Simulation summary

compound, theory, remark, "defect formation energy (DFE) at q = 0, W-rich, with Ru relative to hcp Ru and H relative to H2 gas [eV]", "defect formation energy (DFE) at q = 0, Se-rich, with Ru relative to hcp Ru and H relative to H2 gas [eV]"
Ru on W's site beside an adatom of H in free-standing monolayer 2H-WSe2, hybrid DFT (HSE06), "the same atoms are lower as another defect; a hybrid suits the metal reservoir poorly; a lower bound, as the guest's own compounds aren't counted; not checked against measurements", 2.48, 0.53